According to DFT (r2SCAN), Y2Ta4In3C3 [C2/c] has a main component Vzz of the EFG tensor at Y of 3.37 ×10²¹ V/m² and an Y quadrupolar asymmetry parameter ηQ of 0.84.
According to DFT (r2SCAN), LaPdGe3 [I4mm] has a shear modulus of 40.0 GPa, a Young modulus of 105 GPa, a Poisson coefficient of 0.32, a mass per unit volume of 7.58 g/cm³, a bulk modulus of 96.4 GPa and a universal anisotropy factor AU of 0.05.
At the r²SCAN+rVV10 level, C14H18Ag2I4N2 [P-1] shows an E_f of -0.1 eV/atom.
At the DFT (r2SCAN) level, Y2Pt3 [C2/m] shows a density of states at the Fermi level of 0.50 per eV per atom.
According to DFT (r2SCAN), tetragonal SrIrCuGe2 [I-4m2] has an occupation n_5d per Ir atom of 8.2, a band center ε_5d − EF of occupied Ir states of -2.98 eV, an occupation n_3d per Cu atom of 9.7, a band center ε_3d − EF of occupied Cu states of -3.50 eV, an occupation n_4s per Ge atom of 1.5 and a band center ε_4s − EF of occupied Ge states of -9.12 eV.
According to DFT (r2SCAN), Na2NbF7 [C2/c] has a Bader partial charge averaged over Na sites of 0.92 e, a Bader partial charge averaged over Nb sites of 3.16 e and a Bader partial charge averaged over F sites of -0.72 e.
According to r²SCAN+rVV10, triclinic InCSO3F3 [P-1] has a nearest-neighbour C–F distance of 1.33 angstrom, a nearest-neighbour S–O distance of 1.45 angstrom and a nearest-neighbour In–O distance of 2.54 angstrom.
According to DFT (r2SCAN), Cs2YCu3F12 [C2/m] has a magnetic moment per atom of 0.1 μ_B/atom.